First-principles data

| Formula | Space group | Case | Method | Remark | Result |
|---|---|---|---|---|---|
| the gas-phase protolysis RuOF4 + CH3CH(CH3)OH → RuO(CH3CH(CH3)O)F3 + HF | - | - | CCSD(T)//ωB97X-D3(BJ) | the same calculation in ωB97M-V missed its lab check on activation energies; its basis overbinds saddles with such heavy atoms, so the barrier is probably too low | activation enthalpy ΔH‡ at 298 K for the singlet pathway from isolated reactants -29.3 kJ/mol |
| (2×1)-reconstructed Si0.5Ge0.5(100) surface with each dimer atom terminated by one fluorine atom | - | etch step (*Ge)(*GeF)(*Si)SiF + H(g) → (*Ge)(*GeF)SiHF + *Si• (H• breaking the Si-Si back bond), at a site with one Si that starts bonded to F at 1.59, Si at 2.35, Ge at 2.39 and Ge at 2.47 Å, whose 2.35 Å bond breaks, 1.22 nm² cell | HSE06-D3(BJ)//r2SCAN+rVV10 | its k-points omit Γ, so the gap may be too wide; one random arrangement of the alloy | computed gap between the highest occupied and lowest unoccupied levels of the thin slab before reaction, including surface states 1.82 eV; energy of the highest occupied state of the initial slab, referenced to vacuum -7.38 eV; slab conduction band minimum (CBM) including surface states, relative to vacuum, before reaction -5.55 eV; computed thin-slab band gap including surface states with the products adsorbed 1.03 eV |
| gas-phase oxidative addition WCp2 + H2O → WHCp2(OH) | - | - | transition-state theory with Eckart tunneling on ωB97M-V//ωB97X-D3(BJ) | this method missed its lab check on rates; needs a change of spin, so may be far slower; another path, which needs no crossing of spins, may set the rate; may be far slower at low pressure; strong spin-orbit coupling is left out | log10 of the per-collision reaction probability for the singlet pathway at 100 °C in the high-pressure limit -8.9; log10 of the per-collision reaction probability for the singlet pathway at 200 °C in the high-pressure limit -8.0; log10 of the per-collision reaction probability for the singlet pathway at 300 °C in the high-pressure limit -7.4; log10 of the per-collision reaction probability for the singlet pathway at 400 °C in the high-pressure limit -6.9 |
| hexagonal GaN | - | As_{N}–Be_{Ga} pair, charge 0, spin 1/2, about Cs symmetry, nucleus: N with 1 Be at 1.73 Å and 3 Ga at 1.94 to 1.98 Å, 3.02 Å from the atom with the most spin | r2SCAN on HSE06 geometries | in a test radical the isotropic part was over 25% off the all-electron value | isotropic part of the nitrogen-14 hyperfine tensor 12.7 MHz; ¹⁴N anisotropic hyperfine constant b (A∥ = a + 2b) 3.89 MHz |
| amorphous InGaZnO4 | - | O atom (bonded to 2 In, 1 Ga and 1 Zn; 3.26 Å from the defect) at an O vacancy with one H 2.2 Å away (charge -1; as H on metal; the missing O was bonded to 1 In, 1 Ga and 1 Zn; the metals nearest to the vacant site are In at 1.6 Å, Ga at 1.7 Å, Zn at 2.5 Å, Zn at 2.7 Å and Ga at 3.7 Å) | r²SCAN | such values missed their lab check; a learned potential made the glass; metals trap two of the electrons, and in HSE06 such forms are almost never as stable as charge +1 | ¹⁷O QCC (C_Q) 3.76 MHz; asymmetry η_Q of the quadrupole coupling tensor 0.68 |
| Si(111) with a full monolayer of H, one bound to each top Si atom | - | Ta atom (bonded to 5 F and H) of intact adsorbed TaF5, surface coverage 0.87 nm⁻² | HSE06 ΔSCF on r2SCAN+rVV10 geometries | its lab check passed, but had no case like this; its calibration, in a metal, may not carry over; less sure, as electrons probably drifted into a level that the hole pulls down; less sure for a transition metal in a compound | Ta 4f7/2 binding energy (referenced to the vacuum level of the adsorbate-free surface, calibrated to one measured line) 33.49 eV |
| clean (11-20) surface of the 4H polytype of SiC | - | C atom (in C2H5Zn; bonded to 3 H and C) of reacted ZnEt2 (split into C2H5Zn (on C and Si) and C2H5 (on Si)), surface coverage 0.93 nm⁻² | r2SCAN on r2SCAN+rVV10 geometries | other products may be lower | ground-state q_Bader(C) -0.07 e; Bader charge on core-ionised C, counting the hole's positive charge -1.11 e; extra electrons in the adsorbate's Bader volumes with the core hole relative to the ground state (overestimate of charge transfer) 0.26 |
| In3AlAs4 | P-43m | Mn on In's site, an ordered alloy, in the growth that favours it most, with chemical potentials relative to the elements of -1.04 eV for Mn and -0.72 eV for In | r2SCAN+rVV10 with HSE06 band edges | the defect may not keep this charge in a larger cell; not checked against measurements | formation energy E_f of the defect with charge +2 for a Fermi level at the top of the valence band 1.84 eV |
| near-interface V_O–N defect in the Al2O3/In0.5Ga0.5As(110) stack | - | 0.3 Å from Al2O3/In0.5Ga0.5As interface 1 on the upper (110) face of In0.5Ga0.5As, within the amorphous Al2O3 | TASK | one site in one model; one charge is only metastable; includes a wider rearrangement of the stack; the same calculation in HSE06 missed its lab check | Fermi level position above the In0.5Ga0.5As VBM where the stable charge state changes between +2 and +1 -1.64 eV; Fermi level position above the In0.5Ga0.5As VBM where the stable charge state changes between +1 and 0 -0.35 eV; Fermi level position above the In0.5Ga0.5As VBM where the stable charge state changes between 0 and -1 0.90 eV |
| InGaZnO4:B (R3m, 25% substitution on the Zn site, [B] = 3.1×10²¹ cm⁻³) | - | crystalline, separate Ga and Zn layers, periodic dopants (q = 0, site sym. m), undoped r2SCAN cell, w/o SOC | TASK on r2SCAN geometries | not checked against measurements; the host is distorted throughout the cell; another form is close in energy, and other methods may prefer it | zone-folding-corrected Fermi velocity ratio v_F(doped)/v_F(undoped band) 0.96; Bloch character of the unfolded band at the Fermi energy 86 %; boron admixture in the band at the Fermi energy 0.6 %; band weight on replaced host atom (undoped, at FS) 1.9 % |
| Se-doped wurtzite ZnO (4.17% anion substitution) | - | mechanically free, Zn48O46Se2 cell, lowest of the unconstrained pathways found for reversing the polarization of 48 formula units | r²SCAN | not checked against measurements | energy barrier to polarisation reversal, ΔE_b 57.9 meV per formula unit |
| hydroxylated α-Al2O3(0001), with 15.3 bridging OH per nm² | - | reaction O-Ta(NtBu)(NEt2)2* + H2O → O-Ta(NtBu)(NEt2)(OH)* + HNEt2 (co-reactant's ligand exchange; following O-H* + Ta(NtBu)(NEt2)3 → O-Ta(NtBu)(NEt2)2* + HNEt2; the grafted Ta is bonded to one O and two OH of the surface), 1.37 nm² cell | r2SCAN+rVV10 | not checked against measurements; includes a rearrangement of the surface | energy of adsorption of the unreacted species (exothermic taken as negative) -0.79 eV |
| atomic H adsorbed on Si-terminated CoSi2(111) precovered with 3.4 (EtCp) per nm² | - | 1.49 nm² surface supercell | r2SCAN+rVV10//rev-vdW-DF2 | the same calculation in rev-vdW-DF2 missed its lab check on clean surfaces; the layer has a lower arrangement that the search missed; the clean surface's cell may differ in width | change in E_ads with respect to the pristine surface (positive = less strongly bound) -0.18 eV |
| rutile SnO2 | No. 136 | Al_{Sn}–F_{O} pair, charge +1, spin 1/2, about Cs symmetry, nucleus: Sn with 6 O at 2.02 to 2.24 Å, 2.24 Å from the atom with the most spin | PBEsol on HSE06 geometries | the isotropic part lacks core polarization | ¹¹⁹Sn isotropic hyperfine parameter 111 MHz; A_dip(¹¹⁹Sn) (A∥ = A_iso + 2A_dip) 3.30 MHz |
| amorphous SiO2 surface with 4.1 fluorine atoms per square nanometer | - | etch step (*O)2SiF2 + HCl(g) → (*O)SiClF2 + *OH (HCl breaking the Si-O back bond; once the site has reacted with 1 HF), Si site with initial bond lengths Si-F 1.56, 1.57 Å and Si-O 1.60, 1.60 Å, breaking the 1.60 Å bond, 1.45 nm² cell | HSE06-D3(BJ)//r2SCAN+rVV10 | not checked against measurements; one patch of a glass that a learned potential made; one site of one small amorphous model; the surface is metastable, as it has a lower form | adsorption energy of the pre-reaction complex (negative if exothermic) -0.26 eV; product energy relative to the separated reactants 0.15 eV; net energy change from non-interacting reactants to product at the preferred site among those tested -0.15 eV |
| bare tetragonal SrTiO3(001), TiO2-ended | - | ordered monolayer of the sulfonic acid C18H38O3S (R-SO3H → RSO3* + H*, R = octadecyl, H* on a surface anion), coverage 3.3 molecules nm⁻², 1 per surface cell | optB88-vdW on rev-vdW-DF2 geometries | this kind of calculation missed its lab check; such changes were mostly too negative | work function shift relative to the uncoated surface, from the vacuum potential step in the absence of band bending -1.16 eV |
| HCl* → Cl* + H* on Si/Ti-terminated Ti5Si3(0001) | - | - | harmonic transition-state theory on rev-vdW-DF2 | this method missed its lab check on barriers; the program warned about an electronic state; the saddle is mainly another motion than the bond's breaking | log10(k_1/s⁻¹), forward step, T = 200 °C 12.8; log10(k_1/s⁻¹), forward step, T = 300 °C 12.8; log10(k_1/s⁻¹), forward step, T = 400 °C 12.8; log10 of the reverse rate constant in s⁻¹ at 300 °C, per site at unit coverages -18.0; log10 γ at 300 °C, γ = reaction probability per gas-surface collision 0.0 |
| gaseous MoCl5(thf) | - | name: pentachloro(tetrahydrofuran)molybdenum | PBE0-D3(BJ)//ωB97X-D3(BJ) | not checked against measurements | ionisation energy (vertical) 8.55 eV; first adiabatic ionization energy 8.42 eV; VEA 3.42 eV; adiabatic EA 3.73 eV; vertical electron detachment energy of the anion 3.88 eV |
| cubic diamond (C) | - | Si_{C}–C_{i} pair, global-minimum configuration found for each charge state | HSE | - | ΔE^f (q = +1, E_F = E_v, hydrostatic, ΔV/V_0 = -1.5%) 844 meV; ΔE^f (q = +1, E_F = E_v, hydrostatic, ΔV/V_0 = +1.5%) -823 meV; formation energy relative to the unstrained crystal at -2% biaxial strain in the (001) plane, most stable orientation, defect charge +1, Fermi energy at the valence band edge 1466 meV; formation energy relative to the unstrained crystal at +2% biaxial strain in the (001) plane, most stable orientation, defect charge +1, Fermi energy at the valence band edge -2083 meV; formation energy at -1% strain under [110] uniaxial stress relative to the unstrained crystal, charge state +1, energetically most favourable orientation, Fermi level at the valence band maximum 327 meV; formation energy at +1% strain under [110] uniaxial stress relative to the unstrained crystal, charge state +1, energetically most favourable orientation, Fermi level at the valence band maximum -552 meV |
| pristine AlN(10-10) | - | surface Al atom (bonded to 3 N, and to N of the adsorbate; level with the adsorbate-free surface's top heavy atom) beside intact adsorbed Hf(NMe2)4, surface coverage 0.59 nm⁻² | r2SCAN ΔSCF on r2SCAN+rVV10 geometries | its lab check passed, but had no case like this; partly dissociated, with a bond stretched by over 18% | ΔBE(Al 2p3/2) vs. the substrate peak 0.57 eV; Al 2p3/2 initial-state shift vs. the substrate line 0.53 eV; Al 2p3/2 core-level shift from the substrate line (final-state part only) 0.04 eV |
| reaction Ni(Me-amd)2* + H* → Ni(Me-amd)* + HMe-amd* on Al/Ni-terminated NiAl(110) precovered with 11.0 H per nm² | - | 1.64 nm² cell, HMe-amd: N,N'-dimethylacetamidine, Me-amd: N,N'-dimethylacetamidinate | harmonic transition-state theory on optB88-vdW//rev-vdW-DF2 | the same calculation in rev-vdW-DF2 missed its lab check on clean surfaces' barriers; the barrier may be far too high, as the path may not begin at the reactant's lowest pose; the surface itself rearranges; the layer rearranges into a higher form than its reference, and a lower one may exist; the path's real top is probably higher; the barrier may be too low, as DFT didn't follow the whole path; a lower path may have been missed; only an estimate, as no saddle converged; may be too fast, as any rise to the separated fragments isn't counted | log₁₀(k_1/s⁻¹), forward step, per site with θ = 1 for each adsorbed reactant, T = 200 °C -13.2; log₁₀(k_1/s⁻¹), forward step, per site with θ = 1 for each adsorbed reactant, T = 300 °C -8.5; log₁₀(k_1/s⁻¹), forward step, per site with θ = 1 for each adsorbed reactant, T = 400 °C -5.2 |
| adsorbed Pb monomer on ML 1T-PtSe2 | - | - | transition-state theory on PBEsol with r2SCAN+rVV10's prefactor | the same calculation in r2SCAN+rVV10 missed its lab check on barriers; only a scale, as the barrier is under 3 kT | single-path hopping rate in the most favorable direction at 400 °C 8.3e+10 s⁻¹ |
| zincblende AlAs | No. 216 | C_{As}–H_{i} pair, charge 0, C3v symmetry, local vibrational mode: the 9th highest of 9, 2-fold degenerate, in a phonon gap | r²SCAN | - | fraction of the mode's kinetic energy on an Al atom 2.02 Å from the defect's C (largest fraction among 3 such atoms) 0.14; KE(Al)/KE(mode) for Al at 2.02 Å from defect C (2nd highest ratio of 3 such atoms) 0.14; fraction of the mode's kinetic energy on an Al atom 2.02 Å from the defect's C (3rd largest fraction among 3 such atoms) 0.14; mode kinetic energy fraction on the defect C 0.10; largest single-atom fractional contribution to the kinetic energy of the mode among 6 nearby arsenic atoms 0.05; fractional contribution of a nearby arsenic atom to the kinetic energy of the mode (2nd highest of 6 such contributions) 0.05 |
| Ge(111) with every atop Ge site capped by one H atom | - | ordered monolayer of the alkene C8H8 (Ge-H* + R-CH=CH2 → Ge-CH2CH2R*, R = phenyl), coverage 3.61 molecules nm⁻², 2 per surface cell | r2SCAN+rVV10 on rev-vdW-DF2 geometries | this kind of calculation missed its lab check; such changes were mostly too negative | work function shift relative to the uncoated surface, from the vacuum potential step in the absence of band bending -0.47 eV |